YCuZn2 (space group Fm-3m) / GGA-PBE (remark: doubtful: the cell and its end members may not have kept one structure) / YZn–CuZn mixing energy (Pm-3m endmembers as reference): -2.086 meV/atom